We ran r2SCAN on HSE06 geometries on an As–Zn defect pair (AsSi–ZnSi) in silicon-I (charge 0, spin 1/2, about Cs symmetry, nucleus: Si with 3 Si at 2.33 to 2.36 Å and 1 Zn at 2.41 Å, with the most spin, mean of 2 alike) (remark: the isotropic part lacks core polarization) and found that its isotropic ²⁹Si hyperfine coupling a is -63.1 MHz and its axial ²⁹Si hyperfine coupling b (A∥ = a + 2b) is -19.1 MHz.